Calculated properties

r2SCAN meta-GGA predicts that the contact between (111)-oriented fcc Cu and (010)-oriented MnP-type PtSi (sequence from the lowest layer up, 24:4 near-coincidence of surface cells, strains within 1.2%, 8° rotation between one crystal's close-packed rows and the next's) (remark: an idealized interface) has an interplanar distance across the Cu/PtSi interface (Cu lower, PtSi upper) of 2.14 angstrom, a smallest Cu–Si spacing between the lower Cu and the upper PtSi of 2.25 angstrom and a smallest Cu–Pt spacing between the lower Cu and the upper PtSi of 2.50 angstrom.
r2SCAN+rVV10 predicts that the bcc Mo(110) / one sheet of graphene / bcc W(110) junction (listed from the bottom up, matched at 8:11:8 surface cells, strained by up to 2.3%, each crystal's close-packed rows turned from the last one's by 11° then 11°, taking the sheet's zigzag rows) (remark: an idealized interface; a layer is distorted or partly rebuilt) has an interlayer spacing (between the graphene and the upper W) of 2.45 Å and a shortest C-W distance (between the graphene and the upper W) of 2.23 Å.
r2SCAN meta-GGA predicts that the C54 TiSi2(001) / CsCl-type IrAl(110) junction (listed from the bottom up, matched at 5:8 surface cells, strained by up to 1.2%, each crystal's close-packed rows turned from the last one's by 23°, with a the shortest axis and c the longest) (remark: an idealized interface) has an interlayer spacing (between the lower TiSi2 and the upper IrAl) of 2.16 Å, a minimum Si–Al separation between the underlying TiSi$_2$ and the overlying IrAl of 2.59 angstrom, a minimum Si–Ir separation between the underlying TiSi$_2$ and the overlying IrAl of 2.35 angstrom, a minimum Ti–Al separation between the underlying TiSi$_2$ and the overlying IrAl of 2.52 angstrom and a minimum Ti–Ir separation between the underlying TiSi$_2$ and the overlying IrAl of 2.99 angstrom.
r2SCAN meta-GGA gives the C54 TiSi2(001) / 3 atomic planes of Ta-terminated rock-salt TaN(111) / bcc Mo(110) junction (listed from the bottom up, matched at 6:14:16 surface cells, strained by up to 2.5%, each crystal's close-packed rows turned from the last one's by 18° then 0°, with a the shortest axis and c the longest) (remark: an idealized interface) an interlayer distance between the lower TiSi$_2$ and TaN of 2.27 angstrom, a shortest interfacial Si-N distance, bottom TiSi$_2$ to TaN of 3.48 angstrom, a shortest interfacial Si-Ta distance, bottom TiSi$_2$ to TaN of 2.47 angstrom, a shortest interfacial Ti-N distance, bottom TiSi$_2$ to TaN of 3.72 angstrom and a shortest interfacial Ti-Ta distance, bottom TiSi$_2$ to TaN of 2.66 angstrom.
r2SCAN meta-GGA gives two CsCl-type RuSi(110) crystals separated by 7 atomic planes of rock-salt TiN(111) with N termination (bottom-to-top order, 7:11:7 commensurate interface supercell (surface cells per layer), max. strain 2.6%, layer-to-layer twist of close-packed rows 17°, then 17°) (remark: an idealized interface) an interlayer distance between TiN and the upper RuSi of 1.70 angstrom, a minimum N-Si distance at the interface between the TiN and the upper RuSi of 1.73 angstrom, a minimum N-Ru distance at the interface between the TiN and the upper RuSi of 2.03 angstrom, a minimum Ti-Si distance at the interface between the TiN and the upper RuSi of 2.99 angstrom and a minimum Ti-Ru distance at the interface between the TiN and the upper RuSi of 2.73 angstrom.
r2SCAN meta-GGA gives the L12 Al3Sc(111) / Si-terminated fluorite NiSi2(111) junction (listed from the bottom up, matched at 3:7 surface cells, strained by up to 0.3%, each crystal's close-packed rows turned from the last one's by 11°) (remark: an idealized interface) an interlayer spacing (between the lower Al3Sc and the upper NiSi2) of 2.16 Å, a minimum Al–Si separation between the underlying Al$_3$Sc and the overlying NiSi$_2$ of 2.49 angstrom, a minimum Al–Ni separation between the underlying Al$_3$Sc and the overlying NiSi$_2$ of 2.96 angstrom, a minimum Sc–Si separation between the underlying Al$_3$Sc and the overlying NiSi$_2$ of 2.57 angstrom and a minimum Sc–Ni separation between the underlying Al$_3$Sc and the overlying NiSi$_2$ of 2.97 angstrom.
r2SCAN meta-GGA predicts that the hcp Ru(0001) / 4 atomic planes of bcc Ta(110) / fcc Rh(111) junction (bottom-to-top order, 11:9:11 commensurate interface supercell (surface cells per layer), max. strain 0.3%, layer-to-layer twist of close-packed rows 5°, then 5°) (remark: an idealized interface) has an interlayer distance between Ta and the upper Rh of 2.21 angstrom and a smallest Ta–Rh nearest-neighbour separation across the upper Ta/Rh interface of 2.58 angstrom.
r2SCAN meta-GGA gives the bcc Mo(110) / D513 Cu2Al3(11-20) junction (sequence from the lowest layer up, 11:2 near-coincidence of surface cells, strains within 2.3%, 9° rotation between one crystal's close-packed rows and the next's) (remark: an idealized interface; a lower structure may exist) an interplanar distance across the Mo/Cu$_2$Al$_3$ interface (Mo lower, Cu$_2$Al$_3$ upper) of 2.19 angstrom, a smallest Mo–Al spacing between the lower Mo and the upper Cu$_2$Al$_3$ of 2.61 angstrom and a smallest Mo–Cu spacing between the lower Mo and the upper Cu$_2$Al$_3$ of 2.62 angstrom.